Computed values

| Crystal | Case | Theory | Distance between the central Ga and the leaving O [angstrom] |
|---|---|---|---|
| second intermediate in the aqueous cleavage of the Ga-O bond of Ga(OH)2(H2O)-OSi(OH)3 (a cluster model of a silicate of Ga) by H3PO4 | 3 further explicit waters, etchant at 1 mol/L, a path on which the metal first binds the new group; at this point: with the bond whole and a new group other than water on the metal | B3LYP-D4/C-PCM | 1.883 |